Computed values

CaHfGe$_2$O$_7$ (space group C2) by DFT-r2SCAN → max. EO coefficient r$_{ij}$ 6.83 pm/V, maximum electro-optic figure of merit n³r 41.8 pm/V, largest n³r divided by the dielectric constant along the field 1.96 pm/V
As2TeSe2 (space group C2/m), holes by HSE06 + SOC → thermopower at 900 K for a doping level of 1e+18 cm⁻³ 281 μV/K, thermopower at 900 K for a doping level of 1e+19 cm⁻³ 497 μV/K, thermopower at 900 K for a doping level of 1e+20 cm⁻³ 311 μV/K, thermopower at 900 K for a doping level of 1e+21 cm⁻³ 143 μV/K
CaMg$_3$(CO$_3$)$_4$ (space group R32) by DFT-r2SCAN → averaged Ca self-IFC 117 N/m, averaged Mg self-IFC 165 N/m, averaged C self-IFC 929 N/m, averaged O self-IFC 418 N/m
NaSmTe$_2$ (space group R$\bar{3}$m), T/K = 300 by r²SCAN+rVV10 → size of cubic forces relative to harmonic forces in per cent for classical thermal motion 23, percentage of the inverse lifetime of heat-carrying phonons due to four-phonon collisions 13, percentage contribution of tunneling to thermal conductivity 3
La$_2$MnN$_3$ (space group Immm) by DFT-r2SCAN → RMS atomic displacement (La, a axis, 298 K) 0.067 Å, rms vibrational amplitude of La in the b direction at 298 K 0.067 Å, r.m.s. amplitude of thermal vibration of La along the c-axis at T = 298 K 0.063 Å, RMS atomic displacement (Mn, a axis, 298 K) 0.081 Å, rms vibrational amplitude of Mn in the b direction at 298 K 0.057 Å, r.m.s. amplitude of thermal vibration of Mn along the c-axis at T = 298 K 0.063 Å
Sr$_2$Ga$_2$S$_5$ (space group Pbca) by DFT-r2SCAN → vibrational Helmholtz free energy at 50 K 36 meV atom⁻¹, vibrational Helmholtz free energy at 100 K 32 meV atom⁻¹, vibrational Helmholtz free energy at 200 K 15 meV atom⁻¹, vibrational Helmholtz free energy at 298 K -13 meV atom⁻¹, vibrational Helmholtz free energy at 600 K -140 meV atom⁻¹, vibrational Helmholtz free energy at 1000 K -368 meV atom⁻¹
Ca$_4$BiSbS (space group I4mm), hole carriers by HSE06 + SOC → thermopower at 900 K for a doping level of 1e+18 cm⁻³ 537 μV/K, thermopower at 900 K for a doping level of 1e+19 cm⁻³ 348 μV/K, thermopower at 900 K for a doping level of 1e+20 cm⁻³ 174 μV/K, thermopower at 900 K for a doping level of 1e+21 cm⁻³ 55 μV/K
KCuGaF$_6$ (space group P2$_1$/c), T/K = 300 by DFT-r2SCAN → size of cubic forces relative to harmonic forces in per cent for classical thermal motion 20, percentage of the inverse lifetime of heat-carrying phonons due to four-phonon collisions 19, percentage contribution of tunneling to thermal conductivity 56
tantalum diboride (space group I4$_1$/amd) by DFT-r2SCAN → phonon energy at which the cumulative resistivity at 77 K reaches 50% of its total 17 meV
LaNi2Si2 (space group I4/mmm) by DFT-r2SCAN → T$_c$ assuming an effective Coulomb repulsion μ* of 0.10 1.4 K, T$_c$ assuming an effective Coulomb repulsion μ* of 0.16 0.33 K
FeSeS (space group Pmn2$_1$), T/K = 300 by DFT-r2SCAN → a-axis κ$_{ph}$ within one 100 nm crystallite 20 W/m·K, grain-interior phonon thermal conductivity parallel to b at 100 nm grain size 13 W/m·K, c-axis κ$_{ph}$ within one 100 nm crystallite 14 W/m·K
Au2Ga2Se3S (space group C2), at 300 K by DFT-r2SCAN → lattice thermal conductivity 0.88 W/m·K, isotope-pure lattice thermal conductivity (LTC) 0.89 W/m·K, phonon thermal conductivity κ$_{ph}$ in grains of size 100 nm 0.62 W/m·K, lattice thermal diffusivity 0.54 mm²/s, isochoric heat capacity Cv 1.63 MJ/(m³ K), C$_v$-weighted anharmonic phonon linewidth as % of frequency 2.7